{"formula": "α-cristobalite SiO2(101) surface with a single-silanol density of 4.9 nm⁻²", "case": "reaction O-SiMe2(NMe2)* + iPrOH → O-SiMe2(OiPr)* + HNMe2 (co-reactant's ligand exchange; following O-H* + SiMe2(NMe2)2 → O-SiMe2(NMe2)* + HNMe2; the grafted Si is bonded to one O of the surface), 1.63 nm² surface cell", "xc": "rev-vdW-DF2//r²SCAN+rVV10", "remark": "r2SCAN+rVV10 missed its lab check on barriers; a higher saddle may lie on the way", "activation energy from the adsorbed state [eV]": 1.34, "transition-state energy relative to the separated reactants [eV]": 0.47, "energy barrier of the reverse surface reaction, from adsorbed products [eV]": 1.17}
{"formula": "Si(100)-(2×1), with one F on each dimer atom", "case": "etch step F2(g) → F (on a further Si and a further Si) + F (on the site's neighbour Si), with the surface's Si-Si parted (the first reaction of F2 near the Si-Si back bond of (*Si)2(*SiF)SiF; biaxially strained by +2%), 1.23 nm² cell", "xc": "r²SCAN+rVV10", "remark": "this method missed its lab check on barriers; another bond may react more easily; no saddle was found", "kinetic barrier from the starting point of the reaction pathway [eV]": 0.00}